r2SCAN predicts that CaThNb<sub>2</sub>O<sub>8</sub> (I-4) has a net spin moment of 0.00 μB per atom.